Calculations on Si at the Σ5 (210)[001] symmetric tilt grain boundary in bcc W (one solute atom per 0.90 nm²) with r2SCAN (remark: not checked against measurements) yield an E(solute at its most stable site on either fracture surface) − E(solute on a substitutional site in bulk W) of -2.96 eV.